Computed values

MACE-MPA-0 (machine-learned potential) run on ScAl2GaO6 in R3 finished: lowest optical phonon frequency at Γ (imaginary shown as negative) = 183.8 cm⁻¹
r2SCAN meta-GGA run on ZnMnAs in P4/nmm finished: density of states N(E) averaged over approximately EF ± 0.4 eV = 0.565 states/eV per atom, maximum spin magnetic moment on a single atom = 3.843 μ_B
DFT (PBEsol) run on CrBr3, atomically thin sheet finished: calculated electronic band gap = 1.44 eV
DFT (PBEsol) run on Cu2ZnSnS4 in I-42m finished: lattice constant a = 5.379 angstrom, c-axis lattice parameter = 10.78 angstrom, density ρ = 4.679 g/cm³, mean NN distance = 2.305 angstrom, shortest Sn–neighbor distance in the first coordination shell = 2.443 angstrom, largest Sn–ligand distance in the first coordination shell = 2.443 angstrom [expt.: a = 5.427, c = 10.848 Å (kesterite, powder, X-ray diffraction), density 4.567 g/cm³ (kesterite, powder, X-ray density, X-ray diffraction)]
PET-OMat-S (machine-learned potential) run on In3GaN4 in R3m (remark: without LO-TO splitting) finished: highest phonon wavenumber at q = 0 (without LO–TO splitting) = 620 cm⁻¹
B3LYP run on ZnSiN2 in P3m1, -1.2% biaxial strain in the (0001) plane finished: calculated direct gap Eg,dir = 2.448 eV
DFT (PBE) run on YNiGe in Pnma finished: V/N = 17.8 Å³ per atom
DFT-LDA run on wurtzite AlSb in P63mc finished: reciprocal of the direction-averaged inverse hole effective mass = 0.214 m_e [expt.: AlSb (zincblende, F-43m): hole mass 0.4 m_e (300 K)]